Computed values

formula & system & method & remark & binding energy Eb of the germanium 3d5/2 level with respect to the vacuum level of the surface without adsorbates (calibrated to one measured line) [eV] & ΔBE(Ge 3d5/2) vs. the substrate peak [eV] \\
\hline
dimerized Ge(100) (2×1) with a monolayer of H, one on each dimer atom & surface Ge atom (bonded to H and 2 Ge, and to C of the adsorbate; 0.1 Å above the adsorbate-free surface's top heavy atom) beside reacted GaMe3 (split into C2H6Ga (on Ge) and CH3 (on Ge)), at a coverage of 0.78/nm² & PBEsol ΔSCF on r2SCAN+rVV10 geometries & its lab check passed, but had no case like this; a 3p hole stands in for the 3d one; other products may be lower & 34.07 & 0.36 \\